1. PtI$_2$ (C2/m), temperature: 300, doping: 19: scattering in proportion to the density of states in r²SCAN with spin-orbit coupling Seebeck coefficient at 300 K and an electron concentration of 10¹⁹ cm⁻³ (scattering rate proportional to the DOS) -295 μV/K, Seebeck coefficient α at n$_h$ = 10¹⁹ cm⁻³ and T = 300 K with relaxation time τ ∝ 1/DOS 287 μV/K
2. Ca$_2$SnO$_4$ (Pbam), gap: HSE06, wavelength: 589, thickness: 500: r²SCAN with independent particles and HSE06's gap, at long wavelengths independent-particle refractive index in the long-wavelength limit 1.87, static birefringence Δn (IPA) 0.034